W on Hf's site next to Y on Hf's site in monoclinic HfO2 (space group P21/c) (charge 0, spin 1/2, about C1 symmetry, nucleus: W with 7 O at 1.92 to 2.22 Å, part of the defect and with the most spin) was studied in r²SCAN on HSE06 geometries (remark: transition-metal guests' couplings missed their lab check; the orbital term is left out, and may be large; the isotropic part lacks core polarization; in a test radical the isotropic part was over 25% off the all-electron value), where its dipolar hyperfine constant T(¹⁸³W) (A∥ = A_iso + 2T) equals 33.6 MHz.